Simulation summary

We ran PBEsol on cubic HfAuZn₂ (F4̄3m) and found that its electronic density of states near the Fermi level (within about 0.2 eV) is 0.340 states/eV per atom and its mean Fermi velocity ⟨v_F⟩ is 6.855 10⁵ m/s. When trigonal B₂Al₄N₃As₃ (P3m1) is calculated with vdW-DF2, the heat of formation is -0.35 eV atom⁻¹. We ran MS2 on tetragonal ScRhGa₅ (P4/mmm) and found that its V/N is 16.7 Å³ per atom. When monoclinic BaCoIrCu (Cm) is calculated with r2SCAN, the V/N is 21.8 Å³ per atom. When ClF (P21/c) (at 4.5 GPa) is calculated with HSE06+BSE, the E_b^exc of the direct-exciton ground state is 1.970 eV. We ran PBEsol on tetragonal NaCaP (P4/nmm) and found that its lowest q = 0 optical phonon frequency ν_opt (minus sign if imaginary) is 125.9 cm-1, its direction-averaged optical dielectric constant is 8.378, its directionally averaged lattice thermal conductivity κ_L at 300 K is 4.723 W/(m K), its lattice thermal conductivity perpendicular to the c axis at 300 K is 4.611 W/(m K), its c-axis lattice thermal conductivity at 300 K is 4.950 W/(m K) and its lattice thermal conductivity (κ_xx + κ_yy + κ_zz)/3 at 300 K with one isotope per element is 4.763 W/(m K). We ran HSE06+D3(BJ) on trigonal Sn₂TiS₃Se₃ (P3m1) (remark: doubtful: it includes the strain energy of another functional's geometry) and found that its heat of formation is -0.78 eV atom⁻¹. In the lab, BP (adamantine, F-43m) shows a band gap of 2.0 eV (300 K). When wurtzite BP (P63mc) is calculated with MS-B86bl, the theoretical bandgap is 1.33 eV.